Calculated properties

According to LDA, a sheet of Bi2AsSb3Se4Te5 has a mean distance to the nearest neighbour of 2.870 Å, a height between the outermost atoms of 7.087 Å, a lattice constant a of 4.090 Å, a lattice constant b of 21.33 Å, a mean distance from Bi to its 6 nearest neighbours of 3.004 Å and a mean distance from As to its 6 nearest neighbours of 2.828 Å.

According to PBEsol, the (101̄0) surface plane of hcp palladium (4.7 Å thin film) has a mean distance to the nearest neighbour of 2.654 Å, a distance between the film's outermost nuclei of 2.317 Å and a shortest distance between two atoms of 2.654 Å.

At the PBEsol level, the (110) surface plane of TiCrN₂ (P4/mmm, no. 123) (6.2 Å thin film) shows a mean distance to the nearest neighbour of 2.042 Å, a distance between the film's outermost nuclei of 4.261 Å and a shortest distance between two atoms of 1.965 Å.

According to r2SCAN, the (010) surface plane of ordered Ta₀.₅Nb₀.₅C (C2/m, no. 12) (4.7 Å thin film) has a mean distance to the nearest neighbour of 2.168 Å, a distance between the film's outermost nuclei of 3.221 Å and a shortest distance between two atoms of 2.094 Å.

At the PBEsol level, the (110) surface plane of Co₂Ag (I4/mmm, no. 139) (9.4 Å thin film) shows a mean distance to the nearest neighbour of 2.401 Å, a distance between the film's outermost nuclei of 7.879 Å and a shortest distance between two atoms of 2.247 Å.

At the PBE level, the (0001) surface plane of 4H-silver (P6₃/mmc, no. 194) (11.9 Å thin film) shows a mean distance to the nearest neighbour of 2.922 Å, a distance between the film's outermost nuclei of 9.649 Å and a shortest distance between two atoms of 2.922 Å.

At the r2SCAN+D3(BJ) level, a free-standing 2D crystal of PbZrBr₆ (P312, no. 149) (thickness of 2 layers) shows a mean distance to the nearest neighbour of 2.685 Å, a height between the outermost atoms of 9.432 Å and a mean spacing of the layers of 6.327 Å.

According to PBE, the (112̄0) surface plane of GeSiCSn (P3m1, no. 156) (3.7 Å thin film) has a mean distance to the nearest neighbour of 2.008 Å, a distance between the film's outermost nuclei of 2.950 Å and a shortest distance between two atoms of 1.780 Å.

According to PBE+D3(BJ), a free-standing 2D crystal of SnSSe (C2/m, no. 12) (thickness 1 layer) has a mean distance to the nearest neighbour of 2.627 Å, a height between the outermost atoms of 3.244 Å, a lattice constant a of 3.742 Å and a lattice constant b of 6.465 Å.

According to LDA, the (110) surface of MoSi2-type Hf2Cu (I4/mmm) (4.4 Å film) has a mean distance to the nearest neighbour of 2.549 Å, a distance between the film's outermost nuclei of 2.023 Å and a shortest distance between two atoms of 2.549 Å.

According to PBEsol, the (010) surface plane of ordered NbAs₀.₅P₀.₅ (Pc, no. 7) (19.1 Å thin film) has a mean distance to the nearest neighbour of 2.519 Å, a distance between the film's outermost nuclei of 18.25 Å and a shortest distance between two atoms of 2.384 Å.

At the PBE level, the (100) surface of PVO4 (I-4) (10.5 Å film) shows a mean distance to the nearest neighbour of 1.604 Å, a distance between the film's outermost nuclei of 9.755 Å and a shortest distance between two atoms of 1.466 Å.

According to PBEsol, the (0001) surface plane of GaAlO₃ (R3̄, no. 148) (13.3 Å thin film) has a mean distance to the nearest neighbour of 1.863 Å, a distance between the film's outermost nuclei of 11.31 Å and a shortest distance between two atoms of 1.775 Å.

According to PBEsol, the (001) surface plane of Co₂NiCu₂ (Immm, no. 71) (12.4 Å thin film) has a mean distance to the nearest neighbour of 2.415 Å, a distance between the film's outermost nuclei of 10.98 Å and a shortest distance between two atoms of 2.389 Å.

According to PBE, the (111) surface plane of antifluorite diberyllium boride (10.6 Å thin film) has a mean distance to the nearest neighbour of 1.952 Å, a distance between the film's outermost nuclei of 8.848 Å and a shortest distance between two atoms of 1.926 Å.

According to PBEsol, the (001) surface plane of rutile germanium dioxide (P4₂/mnm, no. 136) (5.8 Å thin film) has a mean distance to the nearest neighbour of 1.811 Å, a distance between the film's outermost nuclei of 5.818 Å and a shortest distance between two atoms of 1.811 Å.

At the PBEsol level, the (112̄0) surface plane of CuPt-ordered Ga₀.₅Al₀.₅As (14.0 Å thin film) shows a mean distance to the nearest neighbour of 2.440 Å, a distance between the film's outermost nuclei of 12.51 Å and a shortest distance between two atoms of 2.419 Å.

At the PBE level, the (112̄0) surface plane of Ga₂AlAsSb₂ (P3m1, no. 156) (6.5 Å thin film) shows a mean distance to the nearest neighbour of 2.581 Å, a distance between the film's outermost nuclei of 4.947 Å and a shortest distance between two atoms of 2.453 Å.

At the r2SCAN level, the (112̄0) surface plane of ordered ZnSe₀.₅S₀.₅ (P3m1, no. 156) (5.8 Å thin film) shows a mean distance to the nearest neighbour of 2.320 Å, a distance between the film's outermost nuclei of 4.319 Å and a shortest distance between two atoms of 2.242 Å.

At the PBE+D3(BJ) level, a free-standing 2D crystal of ZrTi₃N₄Cl₄ (Cmm2, no. 35) (thickness of 2 layers) shows a mean distance to the nearest neighbour of 2.164 Å, a height between the outermost atoms of 13.20 Å and a mean spacing of the layers of 7.855 Å.

At the PBEsol level, the (010) surface plane of MgIn₂ (C2/m, no. 12) (4.3 Å thin film) shows a mean distance to the nearest neighbour of 3.102 Å, a distance between the film's outermost nuclei of 2.086 Å and a shortest distance between two atoms of 3.102 Å.

At the PBE+D3(BJ) level, a free-standing 2D crystal of ScSbSe₂Te (R3m, no. 160) (thickness 1 layer) shows a mean distance to the nearest neighbour of 2.800 Å, a height between the outermost atoms of 6.679 Å and a lattice constant a of 4.005 Å.

According to PBEsol, the (100) surface of Cu2TlSe2 (I4/mmm) (5.7 Å film) has a mean distance to the nearest neighbour of 2.470 Å, a distance between the film's outermost nuclei of 4.554 Å and a shortest distance between two atoms of 2.277 Å.

At the PBE level, the (112̄0) surface plane of Fe₃Co₂Ni (P3̄m1, no. 164) (6.0 Å thin film) shows a mean distance to the nearest neighbour of 2.415 Å, a distance between the film's outermost nuclei of 4.124 Å and a shortest distance between two atoms of 2.357 Å.

According to PBEsol, the (110) surface plane of PdIn (Pm3̄m, no. 221) (9.2 Å thin film) has a mean distance to the nearest neighbour of 2.750 Å, a distance between the film's outermost nuclei of 7.139 Å and a shortest distance between two atoms of 2.698 Å.

At the PBE+D3(BJ) level, a free-standing 2D crystal of ordered Mg₀.₅Cd₀.₅Cl₂ (C2/m, no. 12) (thickness of 2 layers) shows a mean distance to the nearest neighbour of 2.540 Å, a height between the outermost atoms of 8.776 Å and a mean spacing of the layers of 5.896 Å.

At the r2SCAN+D3(BJ) level, a free-standing 2D crystal of 2H-niobium disulfide (thickness of 2 layers) shows a mean distance to the nearest neighbour of 2.473 Å, a height between the outermost atoms of 9.223 Å and a mean spacing of the layers of 6.115 Å.

At the PBEsol level, the (010) surface plane of PtNiGeSi (P2₁/m, no. 11) (7.1 Å thin film) shows a mean distance to the nearest neighbour of 2.308 Å, a distance between the film's outermost nuclei of 5.645 Å and a shortest distance between two atoms of 2.237 Å.

According to PBEsol, the (112̄0) surface plane of ordered Ga₀.₅Al₀.₅N (R3̄m, no. 166) (4.4 Å thin film) has a mean distance to the nearest neighbour of 2.006 Å, a distance between the film's outermost nuclei of 2.953 Å and a shortest distance between two atoms of 1.962 Å.

At the PBEsol level, the (101̄1) surface plane of titanium monoxide (P6̄2m, no. 189) (4.7 Å thin film) shows a mean distance to the nearest neighbour of 1.944 Å, a distance between the film's outermost nuclei of 4.059 Å and a shortest distance between two atoms of 1.892 Å.

At the PBEsol level, the (010) surface plane of Mg₃Se₂S (Cmc2₁, no. 36) (10.8 Å thin film) shows a mean distance to the nearest neighbour of 2.449 Å, a distance between the film's outermost nuclei of 8.825 Å and a shortest distance between two atoms of 2.322 Å.

At the PBE level, the (010) surface plane of PtPdSi₂ (Pmc2₁, no. 26) (18.2 Å thin film) shows a mean distance to the nearest neighbour of 2.425 Å, a distance between the film's outermost nuclei of 16.98 Å and a shortest distance between two atoms of 2.381 Å.